Within LAK on r²SCAN geometries, a Zn atom (neighbours O at 1.94, 2.01 and 2.03 Å; H at 1.55 Å; nearest metal In at 2.91 Å; 1.55 Å from the defect) at interstitial H (charge -1; as H on metal; nearest metals Zn at 1.5 Å, Zn at 1.8 Å, Zn at 1.9 Å, Zn at 2.9 Å and Zn at 3.4 Å) in amorphous InGaZnO_x (In/Ga/Zn molar ratio 2/1/3) (remark: such values missed their lab check; a learned potential made the glass; usually not the lowest form at this charge; includes a lasting rearrangement of the glass) is found to have a QCC C_Q for Zn-67 of 21.3 MHz and a quadrupolar asymmetry parameter η_Q of 0.75. Within HSE06 on r²SCAN geometries, a Zn atom (bonded to 4 O; 3.69 Å from the defect) at interstitial H (charge -1; as H on metal; nearest metals Zn at 1.7 Å, Ga at 1.7 Å, Zn at 2.5 Å, Zn at 2.9 Å and Zn at 3.1 Å) in amorphous InGaZnO_x (In/Ga/Zn molar ratio 1/3/6) (remark: such values missed their lab check; a learned potential made the glass; usually not the lowest form at this charge) is found to have a QCC C_Q for Zn-67 of -16.4 MHz. Within LAK on r²SCAN geometries, a Zn atom (bonded to 3 O; to 4 O without the defect; 1.62 Å from the defect) at an O vacancy (charge 0; the missing O was bonded to 1 Ga and 2 Zn; nearest metals Ga at 1.5 Å, Zn at 1.6 Å, Zn at 1.8 Å, Zn at 2.9 Å and Zn at 3.8 Å) in amorphous Ga-Zn-O with Ga:Zn = 1:1 (remark: such values missed their lab check; a learned potential made the glass) is found to have a QCC C_Q for Zn-67 of 17.2 MHz. A Zn atom (bonded to 4 O at 1.96 to 2.07 Å) in amorphous Ga-Zn oxide (Ga:Zn = 1:2) (defect-free, quenched sample 7) was studied in r2SCAN (remark: such values missed their lab check; a learned potential made the glass), where its QCC C_Q for Zn-67 equals 20.4 MHz and its quadrupolar asymmetry parameter η_Q equals 0.68. A Zn atom (bonded to 5 O at 1.93 to 2.24 Å) in amorphous In-Zn-O with In:Zn = 1:2 (pristine, quenched model 7) was studied in r2SCAN (remark: such values missed their lab check; a learned potential made the glass), where its QCC C_Q for Zn-67 equals -28.6 MHz and its quadrupolar asymmetry parameter η_Q equals 0.74. Within r2SCAN, a Zn atom (bonded to 4 O at 1.93 to 2.12 Å) (the higher in coupling of 2 such) in amorphous Ga-Zn oxide (Ga:Zn = 1:5) (defect-free, quenched sample 5) (remark: such values missed their lab check; a learned potential made the glass) is found to have a QCC C_Q for Zn-67 of 27.7 MHz and a quadrupolar asymmetry parameter η_Q of 0.56. Within LAK on r²SCAN geometries, a Zn atom (bonded to 4 O; 3.85 Å from the defect) at an O vacancy (charge +2; the missing O was bonded to 4 Zn; nearest metals Zn at 1.8 Å, Zn at 1.9 Å, Zn at 2.0 Å, Zn at 2.1 Å and Zn at 3.0 Å) in amorphous In-Zn-O with In:Zn = 1:3 (remark: such values missed their lab check; a learned potential made the glass) is found to have a QCC C_Q for Zn-67 of -21.2 MHz. Within r2SCAN, a Zn atom (bonded to 4 O; 3.45 Å from the defect) at an O vacancy holding one H (charge +1; as H on metal; the missing O was bonded to 1 In and 3 Zn; nearest metals Zn at 2.0 Å, Zn at 2.2 Å, In at 2.6 Å, Zn at 2.7 Å and Zn at 3.2 Å) in amorphous In-Zn-O with In:Zn = 1:5 (remark: such values missed their lab check; a learned potential made the glass) is found to have a QCC C_Q for Zn-67 of 11.0 MHz and a quadrupolar asymmetry parameter η_Q of 0.20.